Computed values

Calculations on tetragonal TaW₄ in I4/mmm with DFT-r2SCAN yield a shear modulus μ of 141 GPa and a tensile modulus of 364 GPa. When Ta0.2W0.8 (alloy, Im-3m) is measured, the Young's modulus is 321 GPa (polycrystal, powder metallurgy, read from smoothed curve).
Calculations on cubic Ge₁₃As₄Te₂ in Fd3̄m with r²SCAN+rVV10 yield a shear modulus μ of 36 GPa and a tensile modulus of 91 GPa.